First-principles data

At the DFT-LDA level, the (11-20) InGaSbAs surface (P3m1, trigonal) (film thickness 6.4 Å) shows a calculated band gap of 0.28 eV. According to DFT (PBE), a sheet of ReSTe (P63mc) (3 layers) has a calculated band gap of 0.00 eV. At the HSE06 hybrid DFT level, WMo2Si6 (C222, orthorhombic) shows a calculated band gap of 0.45 eV. At the HSE06@PBE level, the (11-20) InAl2N3 surface (P3m1, trigonal) (film thickness 8.1 Å) shows a calculated band gap of 2.13 eV. According to PW91, the (110) Cu2HgZn surface (Pmmm, orthorhombic) (film thickness 4.3 Å) has a calculated band gap of 0.00 eV. According to DFT (PBE), LiCu (P4/mmm, tetragonal) has a calculated band gap of 0.00 eV. According to DFT-LDA, the (110) Heusler MnNi2Ge surface (Fm-3m, cubic) (film thickness 4.1 Å) has a calculated band gap of 0.00 eV. At the rSCAN level, NaLiNb2O6 (R3) shows a calculated band gap of 3.63 eV.